With r2SCAN meta-GGA, we obtain for interstitial H in chalcopyrite BeSiN2 [I-42d] (remark: in a cell of 24 atoms, may include the filling of a band) a H binding energy (one added atom) of -3.45 eV. With r2SCAN meta-GGA, we obtain for a hydrogen interstitial in rock-salt calcium monotelluride [Fm-3m, cubic] a H binding energy (one added atom) of -1.91 eV, an excess volume of the cell with one added H atom over the pristine cell of -0.2 Å^3 and a ΔM_tot of the cell on adding one H atom of 1 μ_B. Calculations on interstitial H in Sc2TiAl6 [I41/amd] with r2SCAN meta-GGA yield a H binding energy (one added atom) of -0.14 eV, an excess volume of the cell with one added H atom over the pristine cell of 2.1 Å^3 and a ΔM_tot of the cell on adding one H atom of 0.33 μ_B. Calculations on a hydrogen interstitial in orthorhombic ScZr2V3N3 [Pmmn, orthorhombic] with r2SCAN meta-GGA yield a H binding energy (one added atom) of 0.62 eV, an excess volume of the cell with one added H atom over the pristine cell of 1.9 Å^3 and a ΔM_tot of the cell on adding one H atom of 0.00 μ_B. With r²SCAN+rVV10, we obtain for a hydrogen interstitial in rhombohedral PbInTe2 [R-3m, rhombohedral] a H binding energy (one added atom) of -0.91 eV, an excess volume of the cell with one added H atom over the pristine cell of 10.4 Å^3 and a ΔM_tot of the cell on adding one H atom of 0.00 μ_B. Calculations on interstitial H in LiAlMo2N4 [Pnnm] with r2SCAN meta-GGA (remark: may include the filling of a band) yield a H binding energy (one added atom) of -2.13 eV. Calculations on a hydrogen interstitial in tetragonal TaMo7Ge4Si12 [P4/mmm, tetragonal] with r2SCAN meta-GGA yield a H binding energy (one added atom) of -1.01 eV, an excess volume of the cell with one added H atom over the pristine cell of 3.3 Å^3 and a ΔM_tot of the cell on adding one H atom of 0.00 μ_B. With r2SCAN meta-GGA, we obtain for a hydrogen interstitial in hexagonal TiCoAs [P-62m, hexagonal] a H binding energy (one added atom) of -0.65 eV, an excess volume of the cell with one added H atom over the pristine cell of 2.8 Å^3 and a ΔM_tot of the cell on adding one H atom of 0.46 μ_B. Calculations on a hydrogen interstitial in cubic CoScTe [F-43m, cubic] with r2SCAN meta-GGA yield a H binding energy (one added atom) of -1.12 eV, an excess volume of the cell with one added H atom over the pristine cell of 7.1 Å^3 and a ΔM_tot of the cell on adding one H atom of 1 μ_B. Calculations on a hydrogen interstitial in tetragonal Co4Pt [I4/m, tetragonal] with r2SCAN meta-GGA yield a H binding energy (one added atom) of -0.43 eV, an excess volume of the cell with one added H atom over the pristine cell of 1.3 Å^3, a ΔM_tot of the cell on adding one H atom of -0.58 μ_B and a net moment loss −ΔM on addition of one H atom of 0.58 μ_B. With r²SCAN+rVV10, we obtain for a hydrogen interstitial in orthorhombic B2AsP [Pca21, orthorhombic] (remark: may include the filling of a band) a H binding energy (one added atom) of -2.38 eV. Calculations on a hydrogen interstitial in cubic TaOsIrZn [F-43m, cubic] with r2SCAN meta-GGA yield a H binding energy (one added atom) of -1.33 eV. Calculations on a hydrogen interstitial in trigonal HfTa16B4C15 [P-3m1, trigonal] with r2SCAN meta-GGA yield a H binding energy (one added atom) of -1.80 eV, an excess volume of the cell with one added H atom over the pristine cell of 2.7 Å^3 and a ΔM_tot of the cell on adding one H atom of 0.00 μ_B. Calculations on interstitial H in ZnAl2SnAs4 [I-4] with r2SCAN meta-GGA (remark: may include the filling of a band) yield a H binding energy (one added atom) of -1.61 eV. Calculations on a hydrogen interstitial in rhombohedral PmAlO3 [R-3c, rhombohedral] with r2SCAN meta-GGA (remark: 4f moments left out) yield a H binding energy (one added atom) of -3.59 eV, an excess volume of the cell with one added H atom over the pristine cell of 4.4 Å^3 and a ΔM_tot of the cell on adding one H atom of 1 μ_B. With DFT (PBEsol), we obtain for a hydrogen interstitial in trigonal Sc6Nb3C8 [P-31m, trigonal] a H binding energy (one added atom) of 1.45 eV, an excess volume of the cell with one added H atom over the pristine cell of -2.0 Å^3 and a ΔM_tot of the cell on adding one H atom of 0.00 μ_B.